{"formula": "the aqueous cleavage of the Si-N bond of Si(OH)3-NH2 (a cluster model of silicon nitride) by HF", "case": "3 further explicit waters, etchant at 1 mol/L, associative path", "xc": "DLPNO-CCSD(T)/CBS//B3LYP-D4 plus ωB97M-V/SMD solvation", "remark": "this method missed its lab check; the change with temperature is unreliable; ωB97M-V's Si-N barriers are far below those from measured etch rates", "log10 of the reaction rate per bond in 1/s from the Eyring equation at 80 °C with 1 M etchant": 9.2}
{"formula": "H3PO4-assisted hydrolysis of the Si–O bond in the silicon oxynitride cluster model Si(NH2)(OH)2-OSiH3 in aqueous solution", "case": "3 additional explicit water molecules, 1 M etchant, associative mechanism", "xc": "r²SCAN-D4/SMD//B3LYP-D4", "remark": "this method missed its lab check; the change with temperature is unreliable; probably overstates the barrier, as another protonated group would leave first", "log10 of the reaction rate per bond in 1/s from the Eyring equation at 80 °C with 1 M etchant": 4.1, "log10 of the reaction rate per bond in 1/s from the Eyring equation at 160 °C with 1 M etchant": 5.6}
{"formula": "aqueous Si–N hydrolysis assisted by H3PO4 at the SiH-NH corner site of a Si4(NH)6 cage cluster model of silicon nitride with the remaining corners capped by H", "case": "3 additional explicit water molecules, 1 M etchant, associative mechanism", "xc": "PBE0-D3(BJ)/SMD//B3LYP-D4", "remark": "this method missed its lab check; the change with temperature is unreliable; rough, as its top isn't a saddle; ωB97M-V's Si-N barriers are far below those from measured etch rates", "log10 of the reaction rate per bond in 1/s from the Eyring equation at 80 °C with 1 M etchant": 10.2, "log10 of the reaction rate per bond in 1/s from the Eyring equation at 160 °C with 1 M etchant": 9.7}
{"formula": "Si–H bond cleavage in Si(SiH3)(OH)2-H (Si cluster model) by H2O in aqueous solution", "case": "associative pathway in pure water, 3 extra explicit H2O", "xc": "PBE0-D3(BJ)/SMD//B3LYP-D4", "remark": "this method missed its lab check; the change with temperature is unreliable", "log10(k_Eyring/s⁻¹) per bond at 80 °C in pure water": -1.0, "log10(k_Eyring/s⁻¹) per bond at 160 °C in pure water": -0.1}
{"formula": "aqueous cleavage of the Si-O bond of SiF-O at a corner of the cube Si8O12, whose other corners bear H (a cluster model of SiO2) by H3PO4", "case": "3 additional explicit water molecules, 1 M etchant, associative mechanism", "xc": "LC-ωPBE-D3(BJ)/SMD//B3LYP-D4", "remark": "this method missed its lab check; the change with temperature is unreliable", "log10 of the reaction rate per bond in 1/s from the Eyring equation at 80 °C with 1 M etchant": 0.8, "log10 of the reaction rate per bond in 1/s from the Eyring equation at 160 °C with 1 M etchant": 0.9}
{"formula": "aqueous F⁻ attack on cluster-modeled low-k organosilicate (Si(OSiH3)(OH)2-CH3) with Si-C bond rupture", "case": "3 additional explicit water molecules, 1 M etchant, associative mechanism", "xc": "DLPNO-CCSD(T)/CBS//B3LYP-D4 plus ωB97M-V/SMD solvation", "remark": "this method missed its lab check; the change with temperature is unreliable", "log10 of the reaction rate per bond in 1/s from the Eyring equation at 80 °C with 1 M etchant": -13.4}
{"formula": "aqueous cleavage of the Si-O bond of Si(OH)3-OCH3 (a cluster model of deposited SiO2) by acid hydrolysis with H3O⁺", "case": "3 additional explicit water molecules, 1 M etchant, associative mechanism", "xc": "PBE0-D3(BJ)/SMD//B3LYP-D4", "remark": "this method missed its lab check; the change with temperature is unreliable; probably too high, as the hydronium must stay beside the bond", "log10 of the reaction rate per bond in 1/s from the Eyring equation at 80 °C with 1 M etchant": 1.2, "log10 of the reaction rate per bond in 1/s from the Eyring equation at 160 °C with 1 M etchant": 1.4}
{"formula": "Si-O bond breaking by H2O2(aq), without O-O scission, in SiO2 modeled as a Si(OH)F2-OSiH3 cluster", "case": "3 additional explicit water molecules, 1 M etchant, associative mechanism", "xc": "r²SCAN-D4/SMD//B3LYP-D4", "remark": "this method missed its lab check; the change with temperature is unreliable", "log10 of the reaction rate per bond in 1/s from the Eyring equation at 80 °C with 1 M etchant": 2.1}
{"formula": "the aqueous cleavage of the Si-O bond of Si(CH3)3-OSiH3 (a cluster model of a low-k organosilicate) by water (helped by acetic acid)", "case": "3 further explicit waters, etchant at 1 mol/L, direct path with no adduct", "xc": "PBE0-D3(BJ)/SMD//B3LYP-D4", "remark": "this method missed its lab check; the change with temperature is unreliable", "log10 of the reaction rate per bond in 1/s from the Eyring equation at 80 °C with 1 M etchant": -4.0}
{"formula": "Si(OH)F2-NHSiH3 + HF reaction in water (Si–N bond breaking, silicon nitride cluster model)", "case": "3 additional explicit water molecules, 1 M etchant, associative mechanism", "xc": "PBE0-D3(BJ)/SMD//B3LYP-D4", "remark": "this method missed its lab check; the change with temperature is unreliable; ωB97M-V's Si-N barriers are far below those from measured etch rates", "log10 of the reaction rate per bond in 1/s from the Eyring equation at 80 °C with 1 M etchant": 6.0}
{"formula": "the aqueous cleavage of the Si-C bond of SiF3-CH(SiH3)2 (a cluster model of SiC or SiCO) by OH⁻", "case": "3 further explicit waters, etchant at 1 mol/L, associative path", "xc": "PBE0-D3(BJ)/SMD//B3LYP-D4", "remark": "this method missed its lab check; the change with temperature is unreliable", "log10 of the reaction rate per bond in 1/s from the Eyring equation at 80 °C with 1 M etchant": -5.1}
{"formula": "the aqueous cleavage of the Si-Cl bond of Si(OH)3-Cl by HF2⁻", "case": "3 further explicit waters, etchant at 1 mol/L, associative path", "xc": "LC-ωPBE-D3(BJ)/SMD//B3LYP-D4", "remark": "this method missed its lab check; the change with temperature is unreliable", "log10 of the reaction rate per bond in 1/s from the Eyring equation at 80 °C with 1 M etchant": 5.7}
{"formula": "aqueous-phase attack of the OH⁻ ion that cleaves the Si–N bond of Si(NH2)2(OH)-NH2 (a cluster representing silicon nitride)", "case": "3 additional explicit water molecules, 1 M etchant, associative mechanism", "xc": "PBE0-D3(BJ)/SMD//B3LYP-D4", "remark": "this method missed its lab check; the change with temperature is unreliable; ωB97M-V's Si-N barriers are far below those from measured etch rates", "log10 of the reaction rate per bond in 1/s from the Eyring equation at 80 °C with 1 M etchant": 1.3}
{"formula": "hydrolytic Si–Cl scission in SiCl2(OH)-Cl by H3O⁺ under acidic aqueous conditions", "case": "3 additional explicit water molecules, 1 M etchant, associative mechanism", "xc": "ωB97M-V/C-PCM//B3LYP-D4", "remark": "this method missed its lab check; the change with temperature is unreliable; probably too high, as the hydronium must stay beside the bond", "log10 of the reaction rate per bond in 1/s from the Eyring equation at 80 °C with 1 M etchant": -1.6, "log10 of the reaction rate per bond in 1/s from the Eyring equation at 160 °C with 1 M etchant": -1.0}
{"formula": "the aqueous cleavage of the Si-H bond of SiH(SiH3)2-H (a cluster model of silicon) by HF with acetic acid", "case": "3 further explicit waters, etchant at 1 mol/L, its parts already together, associative path", "xc": "r²SCAN-D4/SMD//B3LYP-D4", "remark": "this method missed its lab check; the change with temperature is unreliable", "base-10 logarithm of the per-bond Eyring rate in s⁻¹ at 80 °C and a pre-associated etchant concentration of 1 mol L⁻¹": -0.4}
{"formula": "aqueous oxidation of the Si-Si bond of SiH(OH)-SiH2 in the ring SiH(OH)(SiH2)4 (a cluster model of amorphous silicon) by HO2⁻", "case": "explicit solvation by 3 extra waters, 1 molar etchant, oxidation in more than one elementary step", "xc": "r²SCAN-D4/SMD//B3LYP-D4", "remark": "this method missed its lab check; the change with temperature is unreliable", "log10 of the reaction rate per bond in 1/s from the Eyring equation at 80 °C with 1 M etchant": 8.3}
{"formula": "aqueous cleavage of the Si-O bond of SiH(SiH3)2-OH (a cluster model of silicon) by HF with H3O⁺", "case": "3 more waters included explicitly, 1 mol dm⁻³ etchant with its components already associated, proceeds associatively", "xc": "ωB97M-V/C-PCM//B3LYP-D4", "remark": "this method missed its lab check; the change with temperature is unreliable", "base-10 logarithm of the per-bond Eyring rate in s⁻¹ at 80 °C and a pre-associated etchant concentration of 1 mol L⁻¹": 4.6}
{"formula": "water attack on cluster-modeled SiCN (Si(CH3)2(NH2)-NHSiH3) with Si-N bond rupture in aqueous solution", "case": "direct pathway with no adduct intermediate, in pure water, 3 extra water molecules treated explicitly", "xc": "r²SCAN-D4/SMD//B3LYP-D4", "remark": "this method missed its lab check; the change with temperature is unreliable; a lower path may exist; ωB97M-V's Si-N barriers are far below those from measured etch rates", "log10(k_Eyring/s⁻¹) per bond at 80 °C in pure water": -4.8, "log10(k_Eyring/s⁻¹) per bond at 160 °C in pure water": -3.2}
{"formula": "the aqueous cleavage of the Si-N bond of Si(NH2)2F-N(SiH3)2 (a cluster model of silicon nitride) by water", "case": "3 further explicit waters, in pure water, associative path", "xc": "r²SCAN-D4/SMD//B3LYP-D4", "remark": "this method missed its lab check; the change with temperature is unreliable; probably overstates the barrier, as another protonated group would leave first; ωB97M-V's Si-N barriers are far below those from measured etch rates", "log10(k_Eyring/s⁻¹) per bond at 80 °C in pure water": 3.3, "log10(k_Eyring/s⁻¹) per bond at 160 °C in pure water": 3.8}
{"formula": "the aqueous cleavage of the Sn-O bond of Sn(OH)3-OSn(OH)3 (a cluster model of SnO2) by acid hydrolysis with H3O⁺", "case": "6 further explicit waters, etchant at 1 mol/L, hydrolysis", "xc": "PBE0-D3(BJ)/SMD//B3LYP-D4", "remark": "this method missed its lab check; the change with temperature is unreliable; the metal has fewer neighbors than in many solids, so may react far more easily than its film; the metal may hold too few waters; ωB97M-V's barriers on metals are below measured ones; forms with a further bridge, which can be much lower, were left out", "log10 of the reaction rate per bond in 1/s from the Eyring equation at 80 °C with 1 M etchant": 7.2, "log10 of the reaction rate per bond in 1/s from the Eyring equation at 160 °C with 1 M etchant": 8.3}
{"formula": "NH3-assisted hydrolysis of the Si–C bond in Si(OSiH3)3-CH3 (a low-k organosilicate cluster model) in aqueous solution", "case": "3 additional explicit water molecules, 1 M etchant, associative mechanism", "xc": "r²SCAN-D4/SMD//B3LYP-D4", "remark": "this method missed its lab check; the change with temperature is unreliable", "log10 of the reaction rate per bond in 1/s from the Eyring equation at 80 °C with 1 M etchant": -12.1}
{"formula": "aqueous cleavage of the Si-N bond of SiCl(OH)2-NHSiH3 (a cluster model of nitride with leftover Cl) by water", "case": "associative pathway in pure water, 3 extra explicit H2O", "xc": "DLPNO-CCSD(T)/CBS//B3LYP-D4 plus ωB97M-V/SMD solvation", "remark": "this method missed its lab check; the change with temperature is unreliable; ωB97M-V's Si-N barriers are far below those from measured etch rates", "log10(k_Eyring/s⁻¹) per bond at 80 °C in pure water": 1.5, "log10(k_Eyring/s⁻¹) per bond at 160 °C in pure water": 1.8}
{"formula": "Si–Ge bond cleavage in Si(GeH3)3-GeH3 (a cluster model of SiGe) by HF2⁻ in aqueous solution", "case": "3 additional explicit water molecules, 1 M etchant, associative mechanism", "xc": "PBE0-D3(BJ)/SMD//B3LYP-D4", "remark": "this method missed its lab check; the change with temperature is unreliable; ωB97M-V's barriers for Ge and SiGe are far above those from measured etch rates", "log10 of the reaction rate per bond in 1/s from the Eyring equation at 80 °C with 1 M etchant": -5.3}
{"formula": "acid hydrolysis of the Al–N bond in the AlN cluster model Al(OH)2(H2O)-NHAl(OH)2(H2O) by aqueous H3O⁺", "case": "with 3 extra water molecules treated explicitly, 1 mol L⁻¹ etchant, via hydrolysis", "xc": "r²SCAN-D4/SMD//B3LYP-D4", "remark": "this method missed its lab check; the change with temperature is unreliable; the metal has fewer neighbors than in many solids, so may react far more easily than its film; the metal may hold too few waters; ωB97M-V's barriers on metals are below measured ones; forms with a further bridge, which can be much lower, were left out", "log10 of the reaction rate per bond in 1/s from the Eyring equation at 80 °C with 1 M etchant": 4.2, "log10 of the reaction rate per bond in 1/s from the Eyring equation at 160 °C with 1 M etchant": 6.0}
{"formula": "aqueous cleavage of the Si-Si bond of Si(OSiH3)(SiH3)(OH)-SiH3 (a cluster model of silicon with oxygen) by water", "case": "associative pathway in pure water, 3 extra explicit H2O", "xc": "PBE0-D3(BJ)/SMD//B3LYP-D4", "remark": "this method missed its lab check; the change with temperature is unreliable", "log10(k_Eyring/s⁻¹) per bond at 80 °C in pure water": -0.8, "log10(k_Eyring/s⁻¹) per bond at 160 °C in pure water": 0.1}
{"formula": "aqueous cleavage of the Sb-O bond of Sb(OH)2-OSb(OH)2 (a cluster model of the native oxide of a III-V compound of Sb) by H2O2 (keeping its O-O bond)", "case": "3 additional explicit water molecules, 1 M etchant, associative mechanism", "xc": "r²SCAN-D4/SMD//B3LYP-D4", "remark": "this method missed its lab check; the change with temperature is unreliable", "log10 of the reaction rate per bond in 1/s from the Eyring equation at 80 °C with 1 M etchant": 3.7}
{"formula": "aqueous-phase reaction of F⁻ with Si(SiH3)2(OH)-SiH3 (Si cluster model) that breaks the Si-Si bond", "case": "4 additional explicit water molecules, 1 M etchant, associative mechanism", "xc": "PBE0-D3(BJ)/SMD//B3LYP-D4", "remark": "this method missed its lab check; the change with temperature is unreliable", "log10 of the reaction rate per bond in 1/s from the Eyring equation at 80 °C with 1 M etchant": 0.5}
{"formula": "wet-etch step in which HF and H3O⁺ in water jointly break the Zr-O bond of the ZrO2 cluster model Zr(OH)3-OZr(OH)3", "case": "1 M pre-complexed etchant, +3 explicit H2O, new metal-ligand bond forms first", "xc": "r²SCAN-D4/SMD//B3LYP-D4", "remark": "this method missed its lab check; the change with temperature is unreliable; the metal has fewer neighbors than in many solids, so may react far more easily than its film; the metal may hold too few waters; ωB97M-V's barriers on metals are below measured ones; forms with a further bridge, which can be much lower, were left out", "base-10 logarithm of the per-bond Eyring rate in s⁻¹ at 80 °C and a pre-associated etchant concentration of 1 mol L⁻¹": 6.3}
{"formula": "the aqueous cleavage of the Si-Si bond of Si(SiH3)F2-SiH3 (a cluster model of silicon) by HF2⁻ with NH4⁺", "case": "3 further explicit waters, etchant at 1 mol/L, its parts already together, associative path", "xc": "r²SCAN-D4/SMD//B3LYP-D4", "remark": "this method missed its lab check; the change with temperature is unreliable; rough, as its top isn't a saddle; B3LYP-D4 and ωB97M-V disagree, so the saddle may be misplaced", "base-10 logarithm of the per-bond Eyring rate in s⁻¹ at 80 °C and a pre-associated etchant concentration of 1 mol L⁻¹": 2.2}
{"formula": "Ge–H bond breaking by F⁻ attack on GeH(SiH3)2-H in water (cluster model for SiGe)", "case": "3 additional explicit water molecules, 1 M etchant, direct pathway without adduct formation", "xc": "r²SCAN-D4/SMD//B3LYP-D4", "remark": "this method missed its lab check; the change with temperature is unreliable; ωB97M-V's barriers for Ge and SiGe are far above those from measured etch rates", "log10 of the reaction rate per bond in 1/s from the Eyring equation at 80 °C with 1 M etchant": -15.1}
{"formula": "aqueous cleavage of the Si-Si bond of SiH2(OH)-SiH2BH3⁻ (a cluster model of boron-doped silicon) by water", "case": "direct pathway with no adduct intermediate, in pure water, 3 extra water molecules treated explicitly", "xc": "DLPNO-CCSD(T)/CBS//B3LYP-D4 plus ωB97M-V/SMD solvation", "remark": "this method missed its lab check; the change with temperature is unreliable", "log10(k_Eyring/s⁻¹) per bond at 80 °C in pure water": -16.1, "log10(k_Eyring/s⁻¹) per bond at 160 °C in pure water": -12.5}
{"formula": "aqueous cleavage of the Si-Si bond of SiH(NH2)2-SiH3 (a cluster model of silicon-rich nitride) by OH⁻", "case": "3 additional explicit water molecules, 1 M etchant, associative mechanism", "xc": "DLPNO-CCSD(T)/CBS//B3LYP-D4 plus ωB97M-V/SMD solvation", "remark": "this method missed its lab check; the change with temperature is unreliable", "log10 of the reaction rate per bond in 1/s from the Eyring equation at 80 °C with 1 M etchant": 4.1}